DFT results

Q: What does PBEsol give for Na8S3O (Pm-3m)?
A: The static εr is 8.3.

Task: estimate the PBEsol result for YAlN2 (P3m1).
Answer: static εr 12.2

Q: What does LDA give for cubic Rb2S (at p = 2 GPa)?
A: The static εr is 5.4.

Task: estimate the PBEsol result for Sr4H4Br3Cl (I4mm).
Answer: static εr 9.4